Calculated properties

r2SCAN ΔSCF on r2SCAN+rVV10 geometries predicts that a C atom (in a molecule with no bond to the surface; bonded to 3 C and Ru; one of 2 alike) of intact adsorbed Ru(EtCp)2 on surface-hydroxylated m-HfO2(-111) (2.3 OH_t and 2.3 OH_br per nm²) (coverage 0.76 per nm²) (remark: not checked against measurements) has a core-level C 1s binding-energy shift (relative to C bonded to 3 C and Ru in gaseous Ru(EtCp)2) of -0.22 eV, an initial-state part of the C 1s shift (relative to C bonded to 3 C and Ru in gaseous Ru(EtCp)2) of 0.56 eV and a final-state (screening) part of the C 1s shift (relative to C bonded to 3 C and Ru in gaseous Ru(EtCp)2) of -0.78 eV. r2SCAN ΔSCF on r2SCAN+rVV10 geometries gives a C atom (bonded to 3 H and C; one of 2 alike) of intact adsorbed AlMe2(OiPr) on α-cristobalite SiO2(101) surface with 4.9 F atoms per nm² (coverage 0.61 per nm²) (remark: not checked against measurements) a core-level C 1s binding-energy shift (relative to C bonded to 3 H and C in gaseous AlMe2(OiPr)) of 0.89 eV, an initial-state part of the C 1s shift (relative to C bonded to 3 H and C in gaseous AlMe2(OiPr)) of 1.47 eV and a final-state (screening) part of the C 1s shift (relative to C bonded to 3 H and C in gaseous AlMe2(OiPr)) of -0.58 eV. PBEsol ΔSCF on r2SCAN+rVV10 geometries predicts that a C atom (in C5H7O2; bonded to H and 2 C) of reacted acetylacetone (enol) (split into C5H7O2 (on Al) and H (on O)) on clean amorphous Al2O3 (coverage 0.90 per nm²) (remark: not checked against measurements; one small patch, and a learned potential made the glass; other products may be lower) has a core-level C 1s binding-energy shift (relative to C bonded to H and 2 C in gaseous Hacac) of 0.32 eV.